Q: What does r2SCAN with a full core hole give for an O atom (neighbours Ga at 1.83 Å (which has 4 O), In at 2.06 Å (5 O), In at 2.15 Å (5 O)) in amorphous In-Ga mixed oxide with a molar In-to-Ga ratio of 1:2 (quenched structure 5, no defects, broadening of 1 eV, energy axis shifted so the ZnO peak matches experiment) (remark: not checked against measurements; a learned potential made the glass)?
A: The O K-edge XANES peak height (absolute cross section, peak 1 of 4) is 1.21 Mb, the O K-edge absorption cross section at the 2nd of 4 peaks is 0.88 Mb, the O K-edge XANES peak cross-section (peak 3 of 4) is 0.60 Mb and the O K-edge XAS peak cross-section (peak 4 of 4) is 0.42 Mb.

Q: What does HSE give for Li on Ga's site in β-Ga2O3 (C2/m) (charge -1, spin 1/2, on the Ga site with 4 O at a mean 1.84 Å, about Cs symmetry, nucleus: Ga with 4 O at 1.78 to 1.88 Å, 3.48 Å from the atom with the most spin, mean of 2 alike)?
A: The Voronoi spin population of the atom is 0.000 electrons.

Task: estimate the r2SCAN on HSE06 geometries result for a nearest-neighbor S_O–As_Si pair in α-quartz silica (P3_221) (charge 0, spin 1/2, about C1 symmetry, nucleus: O with 2 Si at 1.62 Å, 2.94 Å from the atom with the most spin) (remark: in a test radical the isotropic part was over 25% off the all-electron value).
Answer: isotropic ¹⁷O HFCC -6.96 MHz and ¹⁷O dipolar hyperfine coupling T (A∥ = a_iso + 2T) -1.78 MHz

Q: What does transition-state theory on r2SCAN+rVV10 give for the reaction N-H* + SiH3(NiPr2) → N-SiH3* + HNiPr2 (first ligand exchange) on GaN(10-10) with NH2 and H coadsorbed on all surface Ga and N sites, respectively (one per site) (in-plane supercell area of 0.99 nm²) (remark: this method missed its lab check on barriers; a higher saddle may lie on the way)?
A: The log10 k for the surface reaction of the adsorbed reactant (k in s⁻¹, 100 °C) is -0.1, the log10 k for the surface reaction of the adsorbed reactant (k in s⁻¹, 200 °C) is 2.3, the log10 k for the surface reaction of the adsorbed reactant (k in s⁻¹, 300 °C) is 3.9 and the log10 k for the surface reaction of the adsorbed reactant (k in s⁻¹, 400 °C) is 5.0.

Task: estimate the transition-state theory on r2SCAN+rVV10 result for the etch step (*Si)(*SiH)Si(OH)2 + HF(g) → (*SiH)SiF(OH)2 + *SiH (HF breaking the Si-Si back bond; once the site has reacted with 1 H2O) on Si(110) with a monolayer of H (one on each outermost Si atom) (simulation cell of 1.25 nm²) (remark: this method missed its lab check on barriers).
Answer: log10 reaction rate (s⁻¹ per free site, from gas, 1 Torr, 25 °C) -13.0, log10 reaction rate (s⁻¹ per free site, from gas, 1 Torr, 250 °C) -6.0, log10 reaction rate (s⁻¹ per free site, from gas, 1 Torr, 600 °C) -2.3, log₁₀ of the surface reaction rate constant k (s⁻¹) from the adsorbed state at 25 °C -11.8, log₁₀ of the surface reaction rate constant k (s⁻¹) from the adsorbed state at 250 °C -1.1 and log₁₀ of the surface reaction rate constant k (s⁻¹) from the adsorbed state at 600 °C 4.6

Q: What does PBEsol on rescaled r2SCAN geometries give for a self-supporting film (orientation (11-20), thickness 0.65 nm) of molybdenum phosphide (P-6m2) (4 atomic layers thick, top surface covered by an ordered hydrogen overlayer at 5.6 atoms nm⁻², T = 300 K, current ∥ [0001]) (remark: not checked against measurements; functionals differ widely on its moments)?
A: The ballistic Landauer conductance per width is 5.13 G₀/nm, the ballistic conductance per unit cross-sectional area is 0.619 ×10¹⁵ S/m², the Sharvin conductance per unit area relative to the bulk value is 0.816, the conductivity ratio σ/σ_bulk assuming equal, constant relaxation times is 0.422, the G↑/(G↑ + G↓) in the ballistic limit (↑ = majority spin) is 49 % and the ballistic conductance ratio G/G_clean (same crystallographic direction) is 0.928.

Task: estimate the DD-RSH-CAM result for N_O in hafnium silicate (I4_1/amd).
Answer: d_min(N–O), q = +5 1.16 Å, off-center distance of the N dopant, charge state +5 1.70 Å, d_min(N–O), q = +4 1.13 Å, off-center distance of the N dopant, charge state +4 1.31 Å, d_min(N–Si), q = 0 1.71 Å and off-center distance of the N dopant, charge state 0 0.01 Å

Task: estimate the HSE result for Cd_Al in corundum (alumina) (charge 0, spin 1/2, about C1 symmetry, nucleus: O with 3 Al at 1.81 to 1.93 Å and 1 Cd at 2.06 Å, 2.99 Å from the atom with the most spin).
Answer: Np↑ − Np↓ in the atom's PAW sphere 0.047 electrons

Task: estimate the HSE06+rVV10 on r2SCAN+rVV10 geometries result for one Ca atom on free-standing monolayer 1H-MoSe2 with O in place of one Se of the upper face (remark: not checked against measurements; assumes that the spin changes freely).
Answer: penetration barrier from above, relative to the landing site 3.90 eV, Eb(bottom→top) through the sheet, referenced to the landing site 2.90 eV and barrier to cross the sheet from its most stable binding site 3.93 eV

Task: estimate the r2SCAN on HSE06 geometries result for N on O's site next to interstitial Li in monoclinic HfO2 (P21/c) (charge -1, spin 1/2, on the O site with 4 Hf at a mean 2.20 Å, about C1 symmetry, nucleus: Li with 3 O at 1.81 to 2.03 Å, 1 N at 2.04 Å and 6 Hf at 2.51 to 2.81 Å, part of the defect, 2.8 Å from the atom with the most spin) (remark: this charge is never the stable one).
Answer: ⁷Li isotropic hyperfine coupling constant 43.6 MHz, ⁷Li dipolar hyperfine coupling T (A∥ = a_iso + 2T) 3.22 MHz, e²qQ/h for ⁷Li -0.11 MHz and Voronoi spin population of the atom 0.146 electrons

Q: What does PBEsol on r2SCAN geometries give for interstitial copper (Cu_i) diffusion in trinickel silicide (Pm-3m) (remark: not checked against measurements)?
A: The barrier to migration parallel to the (100) plane is 0.40 eV, the migration barrier in all three dimensions is 1.31 eV, the transition-state solution energy of Cu, highest saddle, vs. elemental bulk Cu is 4.41 eV, the energy of the true interstitial relative to the lowest-energy configuration, in which it occupies a host site is 0.25 eV and the migration barrier for purely interstitial diffusion, without occupying a host lattice site is 1.09 eV.

Task: estimate the r2SCAN+rVV10 result for the etch step *Mg + *OH + HF(g) → *Mg-F + H2O(g) (HF turning OH into H2O) on hydroxylated MgO(111) surface carrying 13.1 bridging OH groups per nm² (simulation cell of 0.91 nm²).
Answer: change in perpendicular dipole moment per cell from the starting surface to the end of the step (positive towards the vacuum, any evolved gas removed) -0.14 e Å